We ran r2SCAN shifted to the HSE06 gap on Ag2CaGeS4 (I222) and found that its index of refraction for a-polarized light (589 nm) is 2.72, its refractive index along the b axis at 589 nm is 2.48 and its refractive index for 589 nm light polarised parallel to the c-axis is 2.69. We ran r2SCAN+rVV10 on KHgSbSe3 (P21/m) and found that its occupation n_5p per Sb atom is 2.4, its occupation n_4p per Se atom is 4.8 and its normalized first moment of the occupied Se 4p projected density of states about the VBM is -1.93 eV. When Cu2Sr3Ge4 (C2/m) is calculated with r²SCAN, the C46 is -5.4 GPa. When GaSr3K3Sb4 (P63mc) is calculated with r2SCAN+rVV10, the mean Bader effective charge QB of K is 0.72 e, the mean Bader effective charge QB of Sr is 1.40 e, the mean Bader effective charge QB of Ga is 0.23 e and the mean Bader effective charge QB of Sb is -1.65 e. When Sc2Zn2Ga3 (Cmcm) is calculated with r²SCAN, the occupation n_4p per Ga atom is 2.9 and the centroid of the occupied Ga 4p PDOS (EF = 0) is -2.96 eV. When Tl2K2RbCl5 (Immm) is calculated with HSE, the computed minimum vertical gap between the valence and conduction bands is 4.30 eV, the computed band gap including spin-orbit coupling is 3.90 eV and the computed minimum vertical band gap in the presence of SOC is 3.90 eV. When NaVO2(IO3)2·H2O (P21) is calculated with r2SCAN+rVV10, the mean Bader effective charge QB of Na is 0.90 e, the mean Bader effective charge QB of V is 2.25 e, the mean Bader effective charge QB of H is 0.63 e, the mean Bader effective charge QB of I is 2.74 e and the mean Bader effective charge QB of O is -1.10 e. When Cu3PdLa2Ge4 (P-4m2) is calculated with r²SCAN, the Drude plasma frequency is 4.12 eV, the √⟨v_F²⟩ is 5.49 ×10⁵ m/s, the ρ·λ is 17.2 ×10⁻¹⁶ Ω m², the lowest plasma frequency ωp is 3.45 eV, the ħω_p (max) is 4.42 eV and the resistivity–mean free path product along the best axis is 14.9 ×10⁻¹⁶ Ω m². When Pd6VHf (P63/mmc) is calculated with r²SCAN, the ΔEf is -0.6 eV/atom. We ran r2SCAN+rVV10 on C2H6AuO2PS2 (P-1) and found that its electron DOS mass mde is 4.0 m₀, its effective conduction band density of states (300 K) is 2e+20 cm⁻³, its energy separation to the next conduction band is 0.32 eV, its hole effective mass mp* is 0.77 m₀, its hole density-of-states effective mass is 4.9 m₀ and its Nv at room temperature is 2.7e+20 cm⁻³. When BiInPt6 (P4/mmm) is calculated with r²SCAN, the Pt 5d partial density of states at the Fermi level per eV per Pt atom is 0.45, the In 5s partial density of states at the Fermi level per eV per In atom is 0.003, the In 5p partial density of states at the Fermi level per eV per In atom is 0.044, the Bi 6s partial density of states at the Fermi level per eV per Bi atom is 0.013 and the Bi 6p partial density of states at the Fermi level per eV per Bi atom is 0.15. We ran r2SCAN+U+rVV10 shifted to the HSE06 gap on NiTl3K3Br8 (R-3m) and found that its index of refraction at 589 nm for light polarized perpendicular to the c-axis is 1.87 and its refractive index for 589 nm light polarised parallel to the c-axis is 1.93.